First-principles data

We ran HSE06 on CrSnO2 in P63/mmc, no. 194 (ε_biax = -0.75% in the (11-20) plane) and found that its N(E) within ~0.2 eV of EF is 0.082 states/eV per atom, its electron spin polarization in an energy window around EF is 1.90 %, its largest atomic spin magnetic moment is 2.652 μB, its energy difference ΔE with respect to the unstrained lattice is 0.850 meV atom⁻¹ and its avg. in-plane stress (+ = tension) is -1.892 GPa.
We ran PBEsol+SOC on HfPd in P4/nmm, no. 129 and found that its N(E) within ~0.2 eV of EF is 0.811 states/eV per atom.
We ran LDA on Hf3SnC in Pm-3m and found that its N(E) within ~0.2 eV of EF is 0.742 states/eV per atom.
We ran HSE06 on CoPdZn2N in P4/mmm, no. 123 and found that its N(E) within ~0.2 eV of EF is 0.218 states/eV per atom.
When CaPt3B in P4mm is calculated with LDA (VWN), the N(E) within ~0.2 eV of EF is 0.337 states/eV per atom.
We ran rSCAN on TaZn2Sb in I-4m2, no. 119 and found that its N(E) within ~0.2 eV of EF is 0.161 states/eV per atom and its ⟨vF⟩ is 3.801 10⁵ m/s.
We ran optB88-vdW on K2NiF4-type Sr2VO4 (under biaxial strain of +3% in the (001) plane, other dimensions fixed) and found that its N(E) within ~0.2 eV of EF is 0.431 states/eV per atom, its electron spin polarization in an energy window around EF is 85.49 % and its largest atomic spin magnetic moment is 0.737 μB.
When Lu2AlSi2 in Immm, no. 71 (at the lattice parameters of Hf2AlSi2) is calculated with r2SCAN+SOC, the N(E) within ~0.2 eV of EF is 0.396 states/eV per atom.
When 3R-NbS2 in R3m is calculated with r2SCAN, the N(E) within ~0.2 eV of EF is 0.922 states/eV per atom and the ⟨vF⟩ is 2.186 10⁵ m/s.
When Sc4ZrCu in P4/mmm, no. 123 is calculated with r2SCAN, the N(E) within ~0.2 eV of EF is 1.171 states/eV per atom, the polarization-averaged intraband plasma energy is 2.855 eV, the ħω_p,ab is 3.208 eV, the ωp ∥ c is 1.970 eV, the ρ0λ averaged over transport directions is 15.71 10⁻¹⁶ Ω m² and the ab-plane ρ × λ is 13.64 10⁻¹⁶ Ω m².
We ran TM on WV3C4 in Amm2, no. 38 (remark: doubtful: the cell isn't fully relaxed) and found that its N(E) within ~0.2 eV of EF is 0.732 states/eV per atom.
We ran PBEsol on HfCoZn in Cmcm and found that its N(E) within ~0.2 eV of EF is 0.534 states/eV per atom.
When ZrAuAl in P63/mmc, no. 194 (under uniaxial strain of +3% in the [11-20] direction) is calculated with r2SCAN, the N(E) within ~0.2 eV of EF is 0.832 states/eV per atom, the energy difference ΔE with respect to the unstrained lattice is 8.674 meV atom⁻¹ and the stress along the uniaxial loading direction (positive for tension) is 3.645 GPa.
We ran LDA on Cu2HgPbS4 in I-42m, no. 121 (pressure: 1 GPa) and found that its N(E) within ~0.2 eV of EF is 0.271 states/eV per atom.
When WMo2 in Fd-3m, no. 227 is calculated with optB86b-vdW, the N(E) within ~0.2 eV of EF is 1.288 states/eV per atom.
We ran HSE06 on Hg2MgSe2Te in Immm, no. 71 and found that its N(E) within ~0.2 eV of EF is 0.204 states/eV per atom.
When K2TaRuO6 in Fm-3m, no. 225 is calculated with BLYP (remark: not the ground state), the N(E) within ~0.2 eV of EF is 0.453 states/eV per atom, the electron spin polarization in an energy window around EF is 23.64 % and the largest atomic spin magnetic moment is 0.809 μB.
When Gd3ScO in Pm-3m, no. 221 (ε_biax = -2.4% in the (001) plane) is calculated with rMS-RPBEl (remark: not the ground state), the N(E) within ~0.2 eV of EF is 0.864 states/eV per atom, the electron spin polarization in an energy window around EF is -22.86 % and the largest atomic spin magnetic moment is 7.001 μB.
We ran vdW-DF3-opt2 on CdIn5 in P4/mmm and found that its N(E) within ~0.2 eV of EF is 0.475 states/eV per atom.
We ran r2SCAN on BaSc2Ag3 in P4/mmm (on the lattice of BaY2Ag3) and found that its N(E) within ~0.2 eV of EF is 0.830 states/eV per atom, its polarization-averaged intraband plasma energy is 3.572 eV, its ħω_p,ab is 4.089 eV, its ωp ∥ c is 2.198 eV, its ρ0λ averaged over transport directions is 16.18 10⁻¹⁶ Ω m² and its ab-plane ρ × λ is 13.06 10⁻¹⁶ Ω m².
We ran LDA (VWN) on Sc6Ga2N in Fm-3m, no. 225 (ε_biax = +1% in the (001) plane) and found that its N(E) within ~0.2 eV of EF is 0.864 states/eV per atom.
When LaPtCuGa in R3m is calculated with r2SCAN+rVV10, the N(E) within ~0.2 eV of EF is 0.540 states/eV per atom and the ⟨vF⟩ is 5.374 10⁵ m/s.
When SrYIr4 in F-43m, no. 216 is calculated with rev-vdW-DF2, the N(E) within ~0.2 eV of EF is 0.922 states/eV per atom.
When Cu2C in Fm-3m, no. 225 is calculated with MS2, the N(E) within ~0.2 eV of EF is 0.491 states/eV per atom and the ⟨vF⟩ is 6.809 10⁵ m/s.
We ran LDA on MnFe2Co3 in P4/mmm (+2.4% biaxial strain in the (110) plane, other dimensions held) and found that its N(E) within ~0.2 eV of EF is 0.344 states/eV per atom, its electron spin polarization in an energy window around EF is 5.58 % and its largest atomic spin magnetic moment is 3.443 μB.
We ran PBEsol on IrCo4 in I4/m, no. 87 and found that its N(E) within ~0.2 eV of EF is 1.637 states/eV per atom, its electron spin polarization in an energy window around EF is -4.69 %, its VRH shear modulus G is 128.8 GPa, its Young's modulus (Voigt–Reuss–Hill average) is 320.8 GPa, its C11 is 349.4 GPa and its C12 is 131.4 GPa.
When Li3Tl in Fm-3m, no. 225 (pressure: 3 GPa) is calculated with HSEsol, the N(E) within ~0.2 eV of EF is 0.310 states/eV per atom and the ⟨vF⟩ is 10.42 10⁵ m/s.
When KAg2SbSe4 in I-42m, no. 121 (ε_biax = -0.5% in the (100) plane) is calculated with optB88-vdW, the N(E) within ~0.2 eV of EF is 0.021 states/eV per atom.
We ran AM05 on Sc4ZrRh in P4/mmm, no. 123 and found that its N(E) within ~0.2 eV of EF is 1.324 states/eV per atom.
We ran HISS on Zr3TaC in Pm-3m and found that its N(E) within ~0.2 eV of EF is 0.869 states/eV per atom, its VRH shear modulus G is 92.19 GPa, its Young's modulus (Voigt–Reuss–Hill average) is 232.3 GPa, its C11 is 280.4 GPa, its C12 is 101.6 GPa and its C44 is 94.10 GPa.
When CrPb2 in P6422, no. 181 is calculated with PBEsol (remark: doubtful), the N(E) within ~0.2 eV of EF is 0.624 states/eV per atom.
We ran r2SCAN on Nb2Tl in I4/mmm, no. 139 and found that its N(E) within ~0.2 eV of EF is 0.704 states/eV per atom and its ⟨vF⟩ is 3.877 10⁵ m/s.